Crystal & Space group & Case & Functional & Remark & Result \\
\hline
InGaZnO4 in the amorphous phase & - & O atom (neighbours Ga at 1.85 Å (which has 4 O), Ga at 1.89 Å (4 O), Zn at 1.93 Å (4 O)), no defects, quench #5 & HSE06 ΔSCF on r2SCAN geometries & not checked against measurements; a learned potential made the glass & core-level O 1s binding-energy shift (relative to its element's mean in the defect-free film) 0.70 eV \\
tausonite (SrTiO3) & - & ruthenium interstitial (Ru_i), using elemental reference phases for the atomic chemical potentials & r2SCAN with HSE06 band edges & a lower state may be missing; not checked against measurements & formation energy with Fermi level in mid gap 3.71 eV; most stable charge with Fermi level in mid gap 3 e \\
electron-induced dipolar dissociation (DD) of an isolated LuI molecule into Lu⁺ and I⁻ & - & - & r2SCAN-D4//ωB97X-D3(BJ) & not checked against measurements & thermochemical threshold energy at 0 K 6.72 eV \\
Cl/Si(111) & - & reaction SiH3(g) + Cl* → SiH3Cl(g) (abstraction by a radical) at a surface Si atom, simulation box cross-sectional area: 1.15 nm2 & r2SCAN+rVV10 & this method missed its lab check on barriers; a barrierless path may exist & activation barrier (from the adsorbed state) 0.13 eV; transition-state energy (relative to the separated reactants) -0.02 eV; reverse barrier (from the adsorbed products) 0.79 eV; overall barrier (largest rise from any state to a later one, desorption included) 0.30 eV \\
gas-phase reaction Mo(Me-amd)3 + H2 → MoH(Me-amd)2 + HMe-amd & - & Me-amd: N,N'-dimethylacetamidinato & r2SCAN-D4//PBE0-D3(BJ) & not checked against measurements & reaction enthalpy at 298 K 138.0 kJ/mol \\
Hf2Ni2Sn & P4/mbm & r2SCAN structure & r2SCAN + Boltzmann transport with a constant mean free path & not checked against measurements & transverse orbital magnetoresistance Δρ/ρ (averaged over three axes, with field times mean free path at 100 T nm) 1.3 %; transverse orbital magnetoresistance Δρ/ρ (averaged over three axes, with field times mean free path at 1000 T nm) 36 %; longitudinal orbital magnetoresistance Δρ/ρ (averaged over three axes, with field times mean free path at 100 T nm) 0.86 %; longitudinal orbital magnetoresistance Δρ/ρ (averaged over three axes, with field times mean free path at 1000 T nm) 19 % \\
amorphous mixed oxide of indium, gallium and zinc in the atomic proportions 2:2:1 & - & Zn atom (with a share of the trapped electrons; neighbours O at 2.02, 2.09 and 2.22 Å; nearest metal Zn at 2.50 Å; 5.04 Å from the defect) at interstitial H (charge -1; as a hydroxyl; nearest metals Ga at 2.4 Å, Zn at 2.6 Å, Zn at 2.6 Å, In at 2.8 Å and Ga at 2.9 Å) & r2SCAN & such values missed their lab check; a learned potential made the glass; it may ionize in a larger cell; metals trap two of the electrons, and in HSE06 such forms are almost never as stable as charge +1 & quadrupole coupling C_Q of ⁶⁷Zn 30.2 MHz; field-gradient asymmetry η 0.25 \\
gaseous SiFBr2 & - & name: dibromofluorosilyl radical & CCSD(T)//ωB97X-D3(BJ) & - & adiabatic ionization energy 7.88 eV \\